Simulation summary

1. Zr$_{2}$SSe$_{2}$Te, ultrathin sheet: WC electron work function 5.12 eV
2. Ti2Ga2SnGe in P4mm, -3.6% biaxial strain in the (001) plane: MACE-MPA-0 (machine-learned potential) strain energy E$_{s}$ 23.53 meV per atom, avg. in-plane stress (+ = tension) -6.171 GPa